DFT results

## tetragonal (P42/nmc) ZrO2 with Nd on 6.25% of the cation sites and compensating vacancies on 1.56% of the O sites, clamped to the polar phase's (001) plane at -2% biaxial strain, in its own lowest orientation, one quasi-random Zr30Nd2O63 cell
r2SCAN+rVV10 results
remark: this method missed its lab check
relative energy with respect to the ferroelectric Pca2_1 film: -8.8 meV per formula unit

## AlN (space group P63mc) doped with 3.0×10²¹ cm⁻³ C (6.25% of the Al sublattice), periodic charge-neutral dopants, lattice of the undoped crystal from r2SCAN, site point group m, no spin-orbit coupling
r2SCAN meta-GGA results
remark: not checked against measurements
theoretical ⟨E⟩ − Ev of the minority-spin impurity band in the bandgap: 0.63 eV
theoretical low-energy edge of the spin-minority impurity band (IB) in the forbidden gap, measured from the VB top: 0.32 eV
theoretical highest energy of the dopant-induced gap band in the minority spin channel with respect to the VBM: 0.78 eV
occupation of the minority-spin impurity band in the band gap: 100 %
percentage carbon character of the dopant-induced in-gap band in the minority spin channel: 2 %
fraction of the minority-spin in-gap impurity band localized on the nearest neighbors of C: 68 %

## an O vacancy near the interface of amorphous ZrO2 on amorphous Al2O3, 1.9 Å into the amorphous Al2O3 from interface 1, total charge +2, reaction: H in the O vacancy + H on a nearby anion → the vacancy + H2
r2SCAN meta-GGA results
remark: one path at one site in one model; an end point may not be fully relaxed; the reactants have a lower arrangement; the products have a lower arrangement; only H's modes are counted, with one too many at the saddle; not checked against measurements
zero-point vibrational energy (ZPVE) correction to the forward barrier height, with H: -0.072 eV
zero-point energy correction to the forward activation energy, with deuterium: -0.051 eV
zero-point correction to the reverse barrier with hydrogen: -0.008 eV
ZPE(transition state) − ZPE(final state) for deuterium: -0.006 eV
ZPE correction to the reaction energy (H): -0.064 eV
ZPE correction to the reaction energy (D): -0.045 eV

## amorphous SiOCN with 11% H (modelled as Si40O40N18C10H14), reaction Si-N + H2S → Si-SH + H-N of one molecule with one Si-N bond, at one 1.74 Å bond picked as typical, with the attacked Si bonded to 3 O and 1 N, and the leaving N to 1 H and 2 Si at angles of 107° and 139° to the bond
transition-state theory on r2SCAN+rVV10 results
remark: not checked against measurements; the glass is a bond-switching model; may be several orders of magnitude too high; the attacked bond doesn't fully break; no tunnelling or back reaction
log₁₀ k (k in s⁻¹, from the reactant complex, 25 °C): -32.1
log10 of the number of reactions per bond per second at 25 °C when equilibrated with the gas at 1 bar: -33.1

## wurtzite aluminum nitride, vacancy–Ca complex (Vac_{N}–Ca_{Al}), total spin moment of 0 μB in the +2 charge state and 1 μB in the +1 charge state
DD-r2SCAN results
(2+/1+) CTL above the VBM: 1.90 eV
(2+/1+) CTL below the CBM: 4.75 eV

## O-deficient, C-doped tetragonal HfO₂ (P42/nmc) with 1.56% C on anion sites and 1.56% compensating vacancies on O sites, relaxed lattice, Hf₃₂CO₆₂ simulation cell
r2SCAN meta-GGA results
remark: not checked against measurements; the tetragonal cell is distorted, and is tetragonal only on average; the cell is held, and may deform if free
mean optical dielectric constant: 4.81

## cubic tantalum carbide, Ta-vacancy-assisted migration of Ta-site Nb, path: the lowest for long-range travel
DFT (PBEsol) results
remark: a rival form or path lies close; not checked against measurements
volume of migration, defined as +∂Em/∂p: 6.7 Å^3
lowest slope of migration energy vs. tensile biaxial strain in the (001) plane among hop orientations: -466 meV/%
highest slope of migration energy vs. tensile biaxial strain in the (001) plane among hop orientations: -128 meV/%
minimum strain derivative of the migration barrier over orientations, uniaxial stress along [100] (tensile strain positive): -201 meV/%
(∂Em/∂ε)_max over orientations, uniaxial stress along [100], tension positive: 90 meV/%

## wurtzite zinc oxide, vacancy–In complex (Vac_{O}–In_{Zn}), spin state with total moment 0 μB for defect charge +3 and 1 μB for defect charge +2, metastable form of the defect at charge +2
DD-r2SCAN results
remark: one charge is never the lowest (negative U); the pair isn't bound at some charges; one vibration describes it poorly; such barriers missed their lab check, and real ones can be far lower
classical h⁺ capture barrier (CCD curve crossing, q_initial = +2): 0.00 eV